Computed values

Zr8C4N3 in C2/m by DFT-PBEsol => shear modulus of elasticity 155 GPa, Young modulus 379 GPa
GeMoO4 in I41md by r²SCAN+U => calculated E_g 0.42 eV
Mn3Co4Si in R-3m by DFT-r2SCAN => root-mean-square Fermi speed ⟨v_F²⟩^(1/2) 2.37 10⁵ m/s, unscreened plasma frequency along a 2.87 eV, ω_p,b 2.87 eV, c-axis plasma energy ħω_p 2.37 eV
In2MoO6 in P42/mnm by r²SCAN+U+rVV10 => enthalpy of formation -1.87 eV per atom